Relaxed structures from a DFT study of an As vacancy near the interface of pseudomorphic In0.5Ga0.5P on GaAs(001)

They can include metastable forms and reference structures, such as a clean host or a free molecule. Learned potentials proposed many of the starting structures, and made any amorphous part.

A periodic cell (As47Ga76In20P48, charge -3), relaxed in r2SCAN:
191
Lattice="11.3359 0 0 0 11.3359 0 0 0 33.8213" pbc="T T T"
Ga 2.818 2.829 0.642
Ga 8.487 2.831 0.642
Ga 2.82 8.498 0.642
Ga 8.488 8.499 0.643
Ga 5.653 5.662 0.672
Ga 11.321 5.665 0.677
Ga 5.655 11.33 0.677
Ga 11.323 11.333 0.67
As 1.386 1.431 2.065
As 7.059 1.435 2.068
As 4.245 4.222 2.063
As 9.912 4.225 2.068
As 1.391 7.103 2.067
As 7.056 7.101 2.063
As 4.247 9.89 2.068
As 9.918 9.895 2.064
Ga 5.643 2.822 3.522
Ga 11.313 2.824 3.522
Ga 2.811 5.653 3.481
Ga 8.475 5.657 3.482
Ga 5.646 8.485 3.523
Ga 11.319 8.499 3.521
Ga 2.814 11.326 3.481
Ga 8.489 11.33 3.481
As 4.217 1.4 4.904
As 9.891 1.404 4.912
As 1.401 4.24 4.903
As 7.056 4.249 4.905
As 4.226 7.054 4.906
As 9.892 7.069 4.895
As 1.406 9.916 4.91
As 7.071 9.916 4.895
Ga 8.459 2.821 6.349
Ga 11.304 5.649 6.335
Ga 2.81 8.473 6.347
Ga 8.479 8.49 6.335
Ga 5.639 11.315 6.336
Ga 0 0.011 6.355
Ga 2.808 2.818 6.363
Ga 5.621 5.631 6.369
As 7.017 1.416 7.741
As 9.884 4.239 7.733
As 1.4 7.035 7.736
As 7.055 7.069 7.734
As 4.231 9.893 7.733
As 9.903 9.913 7.721
As 1.401 1.415 7.777
As 4.211 4.222 7.785
Ga 8.467 0.004 9.136
Ga 11.325 8.477 9.132
Ga 2.9 0.028 9.214
Ga 0.019 2.914 9.215
Ga 8.458 5.644 9.178
Ga 5.634 8.471 9.178
Ga 5.549 2.733 9.265
Ga 2.719 5.568 9.259
As 9.885 1.422 10.51
As 9.896 7.088 10.547
As 1.409 9.888 10.507
As 7.076 9.905 10.548
As 7.025 4.227 10.575
As 4.22 7.039 10.573
As 1.488 4.083 10.744
As 4.068 1.494 10.751
Ga 5.629 0.036 11.895
Ga 0.052 0.056 11.896
Ga 0.028 5.64 11.892
Ga 8.495 2.836 11.976
Ga 2.827 8.505 11.976
Ga 8.493 8.503 11.982
Ga 5.563 5.575 12.065
As 4.058 4.087 13.275
As 9.935 9.957 13.338
Ga 1.352 1.346 13.445
As 7.066 1.419 13.379
As 9.887 4.329 13.367
As 1.421 7.065 13.379
As 7.064 7.061 13.365
As 4.303 9.91 13.37
Ga 2.934 0.085 14.728
Ga 5.628 2.931 14.71
Ga 0.083 2.953 14.673
Ga 0.031 8.543 14.74
Ga 8.535 0.044 14.781
Ga 2.923 5.641 14.754
Ga 8.497 5.708 14.804
Ga 5.699 8.507 14.76
As 4.332 1.47 16.223
As 9.988 1.511 16.157
As 7.087 4.248 16.203
As 1.424 4.305 16.221
As 4.277 7.133 16.207
As 9.955 7.147 16.199
As 7.104 9.93 16.197
As 1.464 9.952 16.165
Ga 0.03 0.038 17.545
Ga 5.713 0.042 17.601
Ga 2.85 2.859 17.593
Ga 8.538 2.858 17.604
Ga 0.033 5.721 17.602
Ga 5.687 5.694 17.584
Ga 2.85 8.543 17.61
Ga 8.527 8.537 17.617
P 1.493 1.358 18.924
P 7.186 1.363 18.949
P 4.209 4.363 18.932
P 9.885 4.373 18.933
P 7.162 7.029 18.934
P 4.22 10.04 18.932
P 9.894 10.046 18.921
P 1.498 7.048 18.953
Ga 2.853 0.032 20.349
In 0.021 2.861 20.319
In 5.688 2.862 20.322
In 0.018 8.546 20.334
In 5.684 8.53 20.326
Ga 8.538 0.03 20.361
Ga 2.854 5.696 20.355
Ga 8.52 5.695 20.355
P 4.14 1.462 21.779
P 9.817 1.464 21.787
P 1.565 4.259 21.78
P 7.232 4.26 21.782
P 4.14 7.128 21.784
P 9.806 7.132 21.779
P 1.568 9.937 21.786
P 7.237 9.928 21.777
In 0.018 0.026 23.182
In 5.683 0.021 23.168
Ga 2.849 2.858 23.2
Ga 8.516 2.857 23.201
In 0.013 5.69 23.169
In 5.681 5.689 23.175
Ga 2.848 8.526 23.201
Ga 8.514 8.524 23.201
P 1.55 1.44 24.628
P 7.213 1.435 24.622
P 4.146 4.274 24.625
P 9.814 4.275 24.623
P 1.545 7.104 24.622
P 7.214 7.104 24.625
P 4.148 9.942 24.623
P 9.814 9.942 24.624
Ga 2.844 0.017 26.034
Ga 8.508 0.016 26.032
In 5.674 2.848 26.043
In 0.006 2.851 26.045
Ga 2.84 5.685 26.033
Ga 8.509 5.684 26.033
In 0.006 8.516 26.044
In 5.674 8.517 26.044
P 4.14 1.42 27.468
P 9.807 1.42 27.466
P 1.539 4.277 27.467
P 7.207 4.276 27.465
P 4.139 7.088 27.467
P 9.807 7.088 27.467
P 1.539 9.944 27.465
P 7.207 9.944 27.466
In -0.001 0.008 28.914
In 5.668 0.007 28.915
Ga 2.834 2.844 28.865
Ga 8.501 2.843 28.864
In -0.001 5.676 28.915
In 5.667 5.675 28.915
Ga 2.833 8.511 28.865
Ga 8.502 8.512 28.864
P 1.546 1.451 30.308
P 7.213 1.451 30.308
P 4.118 4.231 30.309
P 9.786 4.232 30.308
P 1.545 7.119 30.308
P 7.213 7.119 30.307
P 4.119 9.899 30.308
P 9.786 9.9 30.308
Ga 2.827 0.002 31.711
Ga 8.494 0.003 31.711
Ga 2.825 5.67 31.712
Ga 8.494 5.67 31.711
In 5.659 2.833 31.761
In 11.327 2.835 31.759
In 5.66 8.502 31.76
In 11.328 8.502 31.759
P 4.179 1.325 33.155
P 9.847 1.327 33.152
P 1.467 4.343 33.154
P 7.137 4.342 33.152
P 4.179 6.994 33.153
P 9.847 6.995 33.154
P 1.47 10.01 33.152
P 7.137 10.011 33.153

A periodic cell (As47Ga76In20P48, charge +3), relaxed in HSE06:
191
Lattice="11.3359 0 0 0 11.3359 0 0 0 33.8213" pbc="T T T"
Ga 5.667 0.001 0.623
Ga 11.334 0 0.623
Ga 2.835 2.836 0.589
Ga 8.502 2.835 0.589
Ga 0 5.668 0.623
Ga 5.668 5.669 0.623
Ga 2.834 8.504 0.589
Ga 8.501 8.503 0.59
As 1.406 1.439 2.029
As 7.074 1.439 2.029
As 4.261 4.232 2.032
As 9.928 4.232 2.031
As 1.406 7.107 2.029
As 7.074 7.107 2.031
As 4.261 9.899 2.031
As 9.928 9.899 2.032
Ga 2.832 0.003 3.403
Ga 8.497 0 3.405
Ga 0 2.835 3.446
Ga 5.671 2.837 3.448
Ga 2.835 5.674 3.405
Ga 8.501 5.67 3.406
Ga 5.668 8.503 3.449
Ga 11.333 8.5 3.448
As 4.247 1.411 4.853
As 9.91 1.411 4.853
As 1.421 4.264 4.853
As 7.089 4.263 4.86
As 4.247 7.08 4.861
As 9.91 7.079 4.86
As 1.421 9.927 4.853
As 7.088 9.927 4.861
Ga 2.844 2.848 6.238
Ga 8.507 2.84 6.247
Ga 2.837 8.511 6.247
Ga 11.323 11.327 6.242
Ga 5.673 5.676 6.26
Ga 11.331 5.665 6.251
Ga 8.495 8.498 6.256
Ga 5.66 11.334 6.251
As 1.415 1.421 7.655
As 7.082 1.421 7.677
As 4.252 4.256 7.692
As 9.915 4.255 7.695
As 1.415 7.091 7.677
As 7.083 7.089 7.703
As 4.253 9.917 7.697
As 9.914 9.918 7.692
Ga 2.817 0.018 9.048
Ga 0.013 2.822 9.046
Ga 5.693 2.853 9.074
Ga 2.849 5.701 9.073
Ga 8.5 5.671 9.1
Ga 5.667 8.504 9.101
Ga 11.318 8.478 9.074
Ga 8.47 11.322 9.073
As 4.272 1.383 10.51
As 9.893 1.462 10.507
As 1.375 4.278 10.506
As 7.086 4.254 10.541
As 4.252 7.094 10.543
As 9.916 7.086 10.542
As 1.453 9.898 10.511
As 7.078 9.918 10.544
Ga 3.135 3.145 11.658
Ga 11.027 11.037 11.655
Ga 5.687 5.691 11.945
Ga 8.481 8.485 11.95
Ga 5.698 0.011 11.967
Ga 8.466 2.827 11.968
Ga 0.007 5.705 11.964
Ga 2.824 8.472 11.971
As 7.09 1.41 13.397
As 4.272 4.286 13.435
As 9.884 4.289 13.354
As 1.422 7.077 13.397
As 7.087 7.081 13.396
As 4.261 9.912 13.363
As 9.889 9.903 13.435
Ga 8.464 0.003 14.846
Ga 5.702 2.829 14.802
Ga 2.831 5.706 14.846
Ga 0.005 8.468 14.802
Ga 5.683 8.487 14.823
Ga 8.478 5.692 14.867
Ga 11.033 3.138 15.111
Ga 3.136 11.035 15.169
As 9.905 1.391 16.277
As 4.29 1.48 16.279
As 7.072 4.231 16.252
As 1.455 4.25 16.274
As 4.266 7.104 16.253
As 9.928 7.109 16.251
As 1.365 9.865 16.282
As 7.076 9.893 16.252
Ga 0.015 0.008 17.725
Ga 8.476 2.845 17.733
Ga 5.669 5.666 17.677
Ga 11.325 5.691 17.696
Ga 2.849 8.472 17.74
Ga 8.503 8.501 17.711
Ga 5.695 11.321 17.703
Ga 2.826 2.819 17.762
P 1.472 1.335 19.018
P 7.139 1.337 19.004
P 4.2 4.331 18.989
P 9.866 4.33 18.985
P 1.47 7 19.004
P 7.139 7.003 18.981
P 4.2 9.995 18.99
P 9.864 9.996 18.988
In 5.664 2.837 20.437
In 11.327 2.843 20.44
Ga 8.498 5.671 20.438
In 5.675 8.494 20.426
In 11.332 8.505 20.435
Ga 8.508 11.331 20.45
Ga 2.838 5.661 20.451
Ga 2.844 11.325 20.457
P 4.128 1.425 21.828
P 9.792 1.427 21.827
P 1.544 4.238 21.828
P 7.214 4.241 21.821
P 4.128 7.095 21.822
P 9.791 7.093 21.821
P 1.545 9.903 21.827
P 7.212 9.904 21.822
In 0.002 -0.001 23.249
In -0.001 5.669 23.248
In 5.67 5.667 23.247
In 5.673 11.332 23.249
Ga 2.834 2.831 23.268
Ga 8.501 2.834 23.266
Ga 2.837 8.498 23.267
Ga 8.503 8.5 23.264
P 4.139 4.248 24.65
P 9.806 9.915 24.649
P 1.531 1.418 24.653
P 7.199 1.419 24.651
P 9.806 4.248 24.651
P 1.531 7.086 24.651
P 7.199 7.086 24.651
P 4.139 9.915 24.651
Ga 8.503 -0.001 26.068
In 0 2.834 26.084
In 5.668 2.833 26.084
Ga 2.835 5.667 26.069
Ga 8.502 5.667 26.069
In 0.001 8.502 26.084
In 5.669 8.501 26.084
Ga 2.836 11.334 26.069
P 4.139 1.404 27.477
P 9.807 1.404 27.477
P 1.53 4.263 27.477
P 7.198 4.263 27.477
P 4.138 7.072 27.477
P 9.807 7.072 27.477
P 1.53 9.931 27.477
P 7.199 9.931 27.477
In 0.001 0 28.92
In 5.669 0 28.92
Ga 2.835 2.834 28.87
Ga 8.502 2.834 28.87
In 0.001 5.668 28.92
In 5.669 5.668 28.92
Ga 2.835 8.502 28.87
Ga 8.502 8.502 28.87
P 1.543 1.442 30.302
P 7.211 1.442 30.302
P 4.125 4.226 30.302
P 9.793 4.226 30.302
P 1.543 7.11 30.302
P 7.211 7.11 30.302
P 4.125 9.894 30.302
P 9.793 9.894 30.302
Ga 2.834 0.001 31.687
Ga 8.502 0 31.687
In 0 2.834 31.731
In 5.668 2.835 31.731
Ga 2.834 5.669 31.687
Ga 8.502 5.669 31.687
In 0 8.502 31.731
In 5.668 8.502 31.731
P 4.191 1.332 33.131
P 9.86 1.331 33.131
P 1.476 4.338 33.131
P 7.144 4.338 33.131
P 4.191 7 33.131
P 9.859 6.999 33.131
P 1.476 10.006 33.131
P 7.144 10.006 33.131

A periodic cell (As47Ga76In20P48, charge +2, net moment 1 μB), relaxed in HSE06:
191
Lattice="11.3359 0 0 0 11.3359 0 0 0 33.8213" pbc="T T T"
Ga 5.665 0.003 0.632
Ga 11.333 0.002 0.633
Ga 2.832 2.838 0.601
Ga 8.5 2.837 0.599
Ga 5.666 5.671 0.633
Ga 11.334 5.67 0.632
Ga 2.832 8.505 0.599
Ga 8.499 8.505 0.6
As 1.403 1.442 2.042
As 7.072 1.442 2.039
As 4.259 4.235 2.042
As 9.926 4.234 2.041
As 1.404 7.109 2.039
As 7.072 7.11 2.042
As 4.258 9.902 2.041
As 9.925 9.902 2.042
Ga 2.831 0.004 3.422
Ga 8.495 0.003 3.422
Ga 2.832 5.675 3.422
Ga 8.499 5.672 3.424
Ga 5.668 2.839 3.463
Ga 11.332 2.839 3.465
Ga 5.665 8.506 3.466
Ga 11.332 8.503 3.463
As 4.245 1.414 4.869
As 9.906 1.415 4.87
As 1.417 4.268 4.87
As 7.086 4.264 4.874
As 4.242 7.083 4.875
As 9.909 7.082 4.874
As 1.418 9.929 4.869
As 7.085 9.931 4.875
Ga 5.66 0.003 6.277
Ga 2.838 2.848 6.263
Ga 8.499 2.842 6.274
Ga 5.668 5.677 6.28
Ga 11.329 5.672 6.278
Ga 2.832 8.511 6.273
Ga 8.494 8.503 6.276
Ga 11.323 11.333 6.266
As 1.413 1.423 7.679
As 7.076 1.425 7.706
As 4.248 4.258 7.708
As 9.913 4.257 7.711
As 1.411 7.097 7.706
As 7.08 7.092 7.714
As 4.248 9.922 7.713
As 9.913 9.923 7.708
Ga 2.817 0.017 9.084
Ga 0.008 2.827 9.078
Ga 5.676 2.856 9.109
Ga 2.845 5.694 9.104
Ga 8.496 5.675 9.119
Ga 5.664 8.507 9.12
Ga 11.315 8.496 9.11
Ga 8.478 11.326 9.106
As 4.255 1.392 10.542
As 9.896 1.462 10.53
As 1.374 4.275 10.529
As 1.443 9.916 10.543
As 7.081 4.258 10.554
As 4.248 7.097 10.556
As 9.912 7.091 10.554
As 7.074 9.921 10.556
Ga 3.046 3.075 11.762
Ga 11.101 11.131 11.765
Ga 5.688 0.012 11.983
Ga 8.481 2.849 11.984
Ga 5.681 5.691 11.959
Ga 11.321 5.689 11.981
Ga 2.823 8.482 11.987
Ga 8.48 8.49 11.963
As 7.099 1.409 13.4
As 9.925 4.248 13.385
As 4.27 4.285 13.439
As 1.422 7.068 13.4
As 7.092 7.076 13.408
As 4.239 9.934 13.376
As 9.889 9.905 13.439
Ga 5.698 2.826 14.803
Ga 11.313 2.856 14.834
Ga 0.008 8.472 14.803
Ga 5.671 8.499 14.818
Ga 8.485 0.009 14.864
Ga 2.825 5.685 14.864
Ga 8.509 5.661 14.859
Ga 2.999 11.171 15.048
As 9.943 1.42 16.236
As 1.425 4.215 16.236
As 7.078 4.229 16.243
As 4.265 7.106 16.246
As 9.93 7.102 16.243
As 7.074 9.894 16.245
As 4.279 1.474 16.264
As 1.371 9.878 16.265
Ga 11.331 0.009 17.686
Ga 2.825 2.839 17.721
Ga 8.507 2.84 17.69
Ga 5.672 5.666 17.662
Ga 11.329 5.661 17.656
Ga 2.848 8.484 17.712
Ga 8.503 8.498 17.695
Ga 5.684 11.322 17.677
P 1.474 1.333 18.987
P 7.15 1.337 18.974
P 4.203 4.331 18.979
P 9.87 4.326 18.973
P 1.47 6.992 18.974
P 7.142 7.002 18.973
P 4.199 9.997 18.979
P 9.865 9.993 18.978
In 0 2.834 20.412
In 5.673 2.832 20.405
Ga 2.838 5.664 20.426
Ga 8.503 5.666 20.419
In 0.002 8.495 20.405
In 5.673 8.496 20.407
Ga 2.838 11.331 20.43
Ga 8.506 11.331 20.425
P 4.13 1.427 21.811
P 9.794 1.426 21.813
P 1.545 4.237 21.813
P 7.215 4.237 21.809
P 4.127 7.095 21.811
P 9.795 7.093 21.809
P 1.544 9.901 21.811
P 7.212 9.905 21.811
Ga 2.837 2.832 23.248
Ga 8.503 2.833 23.249
In 0.001 5.666 23.23
In 5.671 5.665 23.227
Ga 2.836 8.499 23.249
Ga 8.504 8.499 23.247
In 0.002 11.332 23.228
In 5.671 11.333 23.23
P 1.531 1.416 24.64
P 7.199 1.417 24.642
P 4.14 4.248 24.641
P 9.807 4.248 24.642
P 1.531 7.085 24.642
P 7.199 7.085 24.641
P 4.139 9.916 24.642
P 9.807 9.915 24.641
Ga 2.835 -0.001 26.058
Ga 8.503 -0.001 26.058
In 0.001 2.832 26.071
In 5.669 2.833 26.072
Ga 2.835 5.667 26.058
Ga 8.503 5.667 26.058
In 0.001 8.501 26.072
In 5.669 8.501 26.072
P 4.138 1.405 27.472
P 9.806 1.405 27.472
P 1.53 4.263 27.472
P 7.198 4.263 27.472
P 4.138 7.073 27.472
P 9.806 7.073 27.472
P 1.53 9.931 27.472
P 7.198 9.931 27.472
In 0 0 28.915
In 5.668 0 28.915
Ga 2.834 2.834 28.866
Ga 8.502 2.834 28.866
In 0 5.668 28.915
In 5.668 5.668 28.915
Ga 2.834 8.502 28.867
Ga 8.502 8.502 28.866
P 1.542 1.443 30.302
P 7.21 1.443 30.302
P 4.124 4.228 30.302
P 9.792 4.227 30.302
P 1.542 7.111 30.302
P 7.21 7.111 30.302
P 4.124 9.896 30.302
P 9.792 9.895 30.302
Ga 2.832 0.002 31.69
Ga 8.501 0.001 31.691
In -0.001 2.835 31.733
In 5.667 2.836 31.734
Ga 2.833 5.67 31.691
Ga 8.501 5.67 31.69
In 5.667 8.503 31.734
In 11.335 8.503 31.734
P 4.189 1.334 33.136
P 9.858 1.333 33.136
P 1.474 4.339 33.136
P 7.142 4.34 33.136
P 4.19 7.001 33.136
P 9.858 7.001 33.136
P 1.474 10.008 33.136
P 7.142 10.007 33.136

A periodic cell (As47Ga76In20P48, charge +1), relaxed in HSE06:
191
Lattice="11.3359 0 0 0 11.3359 0 0 0 33.8213" pbc="T T T"
Ga 5.664 0.014 0.647
Ga 2.831 2.849 0.617
Ga 8.499 2.849 0.616
Ga 11.333 5.682 0.646
Ga 2.832 8.516 0.617
Ga 8.499 8.516 0.617
Ga 11.332 0.017 0.654
Ga 5.665 5.684 0.651
As 1.402 1.462 2.064
As 7.069 1.456 2.054
As 4.255 4.25 2.058
As 9.924 4.251 2.056
As 1.401 7.124 2.054
As 7.07 7.126 2.061
As 4.258 9.917 2.057
As 9.922 9.918 2.059
Ga 2.83 5.693 3.45
Ga 2.834 0.023 3.45
Ga 8.495 0.024 3.451
Ga 5.666 2.856 3.487
Ga 11.332 2.868 3.497
Ga 8.503 5.694 3.452
Ga 5.667 8.529 3.495
Ga 11.334 8.524 3.488
As 4.246 1.436 4.897
As 9.909 1.437 4.893
As 1.411 4.305 4.908
As 7.086 4.284 4.891
As 4.238 7.108 4.896
As 9.911 7.109 4.901
As 1.417 9.952 4.892
As 7.084 9.958 4.906
Ga 5.664 0.035 6.326
Ga 11.329 0.026 6.305
Ga 2.825 2.864 6.296
Ga 8.503 2.869 6.304
Ga 0 5.727 6.338
Ga 5.669 5.702 6.3
Ga 2.831 8.537 6.31
Ga 8.505 8.538 6.314
As 1.413 1.443 7.723
As 7.103 1.446 7.746
As 4.239 4.286 7.716
As 9.918 4.285 7.735
As 7.079 7.122 7.728
As 4.235 9.954 7.748
As 9.923 9.956 7.748
As 1.398 7.181 7.778
Ga 11.309 2.828 9.129
Ga 5.678 2.885 9.113
Ga 2.841 5.732 9.118
Ga 8.505 5.715 9.138
Ga 5.663 8.536 9.141
Ga 2.779 0.006 9.161
Ga 8.527 0.03 9.18
Ga 0.007 8.629 9.244
As 4.273 1.403 10.539
As 1.371 4.301 10.525
As 7.063 4.303 10.546
As 9.942 1.453 10.621
As 4.23 7.141 10.569
As 9.927 7.123 10.573
As 7.084 9.941 10.57
As 1.358 10.117 10.746
Ga 3.081 3.118 11.715
Ga 8.481 2.889 11.941
Ga 5.706 0.034 12.002
Ga 5.681 5.737 11.962
Ga 11.307 5.689 12.003
Ga 2.776 8.54 11.97
Ga 8.531 8.554 11.982
Ga 0.062 0.373 12.346
As 7.139 1.41 13.398
As 9.942 4.202 13.386
As 4.285 4.295 13.425
As 1.424 7.073 13.398
As 7.137 7.083 13.394
As 4.266 9.908 13.367
As 9.945 9.98 13.411
Ga 0.059 2.451 14.434
Ga 5.704 2.803 14.768
Ga 8.527 5.621 14.836
Ga 5.675 8.447 14.81
Ga 11.308 8.479 14.768
Ga 2.776 5.622 14.854
Ga 8.491 11.285 14.876
Ga 3.046 11.081 15.08
As 1.34 4.028 16.052
As 4.284 1.448 16.241
As 9.957 1.406 16.179
As 7.073 4.207 16.222
As 4.244 7.054 16.219
As 9.935 7.072 16.22
As 7.057 9.85 16.244
As 1.363 9.838 16.262
Ga 0 5.546 17.538
Ga 2.783 2.819 17.641
Ga 8.523 2.805 17.633
Ga 5.66 5.633 17.636
Ga 11.312 11.33 17.646
Ga 2.842 8.435 17.689
Ga 8.503 8.457 17.673
Ga 5.677 11.287 17.66
P 7.155 1.308 18.939
P 4.179 4.289 18.935
P 9.869 4.289 18.936
P 1.454 6.909 18.907
P 1.468 1.305 18.955
P 7.133 6.966 18.956
P 4.187 9.961 18.962
P 9.863 9.961 18.954
In 0.002 8.437 20.344
In 5.663 2.799 20.357
In 11.332 2.802 20.375
Ga 2.828 5.625 20.384
Ga 8.504 5.631 20.384
In 5.669 8.466 20.382
Ga 2.825 11.303 20.399
Ga 8.503 11.301 20.394
P 4.124 1.4 21.785
P 9.789 1.4 21.79
P 1.536 4.208 21.791
P 7.204 4.205 21.778
P 4.115 7.062 21.783
P 9.791 7.063 21.784
P 1.531 9.858 21.774
P 7.206 9.88 21.792
Ga 2.833 2.808 23.222
Ga 8.496 2.808 23.221
In 5.666 5.639 23.197
In 11.333 5.642 23.205
Ga 2.829 8.473 23.22
Ga 8.502 8.475 23.22
In 5.665 11.312 23.205
In 11.334 11.299 23.194
P 1.524 1.39 24.618
P 7.191 1.398 24.627
P 4.134 4.229 24.624
P 9.799 4.228 24.624
P 1.524 7.065 24.626
P 7.192 7.063 24.62
P 4.131 9.895 24.622
P 9.801 9.895 24.625
Ga 2.831 5.651 26.042
Ga 8.498 5.652 26.041
Ga 2.83 11.318 26.041
Ga 8.499 11.32 26.042
In 5.665 2.818 26.057
In 11.334 2.814 26.05
In 5.666 8.485 26.052
In 11.334 8.486 26.057
P 4.132 1.393 27.462
P 9.801 1.394 27.463
P 1.523 4.249 27.46
P 7.192 4.252 27.464
P 4.133 7.062 27.463
P 9.8 7.062 27.463
P 1.524 9.919 27.464
P 7.191 9.919 27.462
Ga 2.83 2.828 28.861
Ga 8.499 2.828 28.861
In 5.665 5.663 28.909
In 11.334 5.661 28.908
Ga 2.831 8.496 28.862
Ga 8.499 8.496 28.861
In 5.665 11.33 28.909
In 11.333 11.33 28.909
P 1.537 1.441 30.301
P 7.205 1.441 30.301
P 4.119 4.226 30.301
P 9.787 4.226 30.302
P 1.537 7.109 30.301
P 7.205 7.109 30.301
P 4.119 9.894 30.302
P 9.787 9.894 30.301
Ga 2.83 0.005 31.697
Ga 8.5 0.005 31.697
In 5.666 2.84 31.739
In 11.334 2.839 31.739
Ga 2.831 5.673 31.696
Ga 8.499 5.673 31.696
In 5.666 8.507 31.739
In 11.334 8.508 31.74
P 4.186 1.342 33.143
P 9.855 1.342 33.144
P 1.471 4.346 33.143
P 7.138 4.348 33.144
P 4.187 7.009 33.144
P 9.854 7.01 33.143
P 1.47 10.017 33.146
P 7.139 10.014 33.143

A periodic cell (As47Ga76In20P48, net moment 1 μB), relaxed in HSE06:
191
Lattice="11.3359 0 0 0 11.3359 0 0 0 33.8213" pbc="T T T"
Ga 8.494 2.85 0.624
Ga 2.824 2.851 0.627
Ga 2.827 8.518 0.625
Ga 8.494 8.518 0.626
Ga 5.66 0.015 0.656
Ga 11.328 0.019 0.66
Ga 5.66 5.684 0.658
Ga 11.328 5.684 0.655
As 1.393 1.464 2.071
As 7.063 1.458 2.061
As 4.248 4.252 2.064
As 9.917 4.253 2.062
As 1.395 7.126 2.061
As 7.062 7.127 2.067
As 4.251 9.918 2.063
As 9.916 9.921 2.064
Ga 2.824 0.023 3.463
Ga 8.488 0.025 3.466
Ga 5.655 2.855 3.501
Ga 11.32 2.867 3.513
Ga 2.82 5.693 3.466
Ga 8.492 5.691 3.465
Ga 5.656 8.527 3.509
Ga 11.326 8.527 3.501
As 4.232 1.437 4.906
As 9.893 1.44 4.91
As 1.402 4.301 4.917
As 7.074 4.283 4.902
As 4.226 7.108 4.91
As 9.902 7.109 4.905
As 1.407 9.954 4.903
As 7.072 9.959 4.913
Ga 5.65 0.034 6.342
Ga 11.326 0.035 6.325
Ga 2.811 2.86 6.321
Ga 8.474 2.861 6.334
Ga 5.65 5.693 6.322
Ga 2.814 8.536 6.335
Ga 8.492 8.536 6.324
Ga 11.324 5.725 6.351
As 1.404 1.444 7.75
As 4.225 4.279 7.739
As 9.905 4.281 7.739
As 7.065 7.12 7.734
As 9.91 9.958 7.746
As 7.054 1.454 7.776
As 1.392 7.16 7.791
As 4.219 9.961 7.762
Ga 8.486 5.704 9.145
Ga 2.805 0.036 9.208
Ga 8.501 0.03 9.173
Ga 5.601 2.862 9.193
Ga 11.319 2.865 9.16
Ga 2.817 5.695 9.163
Ga 5.647 8.535 9.152
Ga 11.33 8.618 9.235
As 9.921 1.454 10.595
As 1.404 4.263 10.58
As 7.049 4.292 10.553
As 4.224 7.13 10.573
As 9.904 7.129 10.563
As 7.065 9.947 10.572
As 4.16 1.475 10.66
As 1.357 10.091 10.727
Ga 8.479 2.883 11.947
Ga 5.668 0.061 11.972
Ga 5.648 5.701 11.974
Ga 11.306 5.683 11.954
Ga 2.77 8.527 11.979
Ga 8.495 8.534 11.982
Ga 2.671 2.836 12.171
Ga 0.002 0.292 12.284
As 7.126 1.409 13.393
As 9.976 4.191 13.364
As 4.255 4.274 13.396
As 1.425 7.05 13.393
As 7.129 7.052 13.386
As 4.279 9.902 13.359
As 9.911 9.941 13.407
Ga 0.237 2.446 14.258
Ga 5.7 2.842 14.745
Ga 11.323 8.471 14.749
Ga 8.557 5.609 14.819
Ga 5.701 8.453 14.802
Ga 2.826 5.621 14.85
Ga 8.518 11.318 14.865
Ga 3.074 11.097 15.063
As 1.361 4.045 16.04
As 10.046 1.451 16.095
As 4.309 1.461 16.236
As 7.099 4.206 16.214
As 4.268 7.073 16.221
As 9.953 7.071 16.213
As 1.379 9.849 16.239
As 7.083 9.868 16.232
Ga 0.028 5.55 17.523
Ga 11.323 0.016 17.604
Ga 2.798 2.833 17.621
Ga 8.579 2.8 17.583
Ga 5.686 5.64 17.619
Ga 5.699 11.298 17.644
Ga 2.859 8.453 17.672
Ga 8.521 8.466 17.654
P 1.484 1.312 18.94
P 7.191 1.319 18.915
P 4.201 4.298 18.925
P 9.891 4.295 18.923
P 1.474 6.924 18.898
P 7.153 6.976 18.947
P 9.885 9.976 18.934
P 4.205 9.976 18.956
In 5.692 2.805 20.33
In 0.02 8.451 20.323
In 0.015 2.808 20.356
Ga 2.848 5.636 20.367
Ga 8.524 5.636 20.365
In 5.685 8.474 20.364
Ga 2.84 11.316 20.383
Ga 8.523 11.309 20.373
P 4.145 1.413 21.772
P 9.806 1.408 21.781
P 1.553 4.216 21.78
P 7.222 4.213 21.769
P 4.131 7.072 21.776
P 9.808 7.074 21.771
P 1.546 9.869 21.766
P 7.223 9.889 21.78
Ga 2.85 2.817 23.207
Ga 8.511 2.815 23.209
In 0.012 5.649 23.189
In 5.68 5.645 23.182
Ga 2.842 8.481 23.208
Ga 8.516 8.482 23.206
In 0.011 11.307 23.182
In 5.679 11.319 23.189
P 1.538 1.399 24.609
P 7.203 1.405 24.619
P 4.147 4.238 24.618
P 9.812 4.237 24.616
P 1.535 7.072 24.619
P 7.204 7.07 24.613
P 4.144 9.904 24.615
P 9.813 9.903 24.618
In 0.008 2.82 26.041
In 5.675 2.823 26.049
Ga 2.841 5.658 26.034
Ga 8.508 5.658 26.033
In 0.007 8.491 26.049
In 5.675 8.49 26.043
Ga 2.84 11.325 26.032
Ga 8.508 11.325 26.034
P 4.139 1.4 27.459
P 9.809 1.401 27.458
P 1.53 4.256 27.456
P 7.199 4.258 27.459
P 4.141 7.07 27.459
P 9.807 7.068 27.459
P 1.531 9.926 27.459
P 7.198 9.925 27.458
Ga 2.835 2.832 28.858
Ga 8.504 2.833 28.859
In 0.002 5.665 28.905
In 5.67 5.666 28.907
Ga 2.836 8.501 28.859
Ga 8.503 8.501 28.859
In 0.002 11.334 28.906
In 5.67 11.333 28.906
P 1.539 1.446 30.3
P 7.207 1.446 30.3
P 4.122 4.231 30.3
P 9.79 4.231 30.301
P 1.539 7.114 30.3
P 7.207 7.114 30.3
P 4.122 9.899 30.301
P 9.79 9.899 30.3
Ga 2.83 0.008 31.7
Ga 8.499 0.008 31.699
In 5.665 2.841 31.743
In 11.334 2.841 31.743
Ga 2.831 5.676 31.699
Ga 8.498 5.676 31.699
In 5.666 8.509 31.743
In 11.334 8.51 31.744
P 4.183 1.345 33.147
P 9.853 1.345 33.146
P 1.468 4.35 33.145
P 7.136 4.351 33.146
P 4.185 7.012 33.145
P 9.852 7.013 33.145
P 1.468 10.02 33.148
P 7.137 10.018 33.145
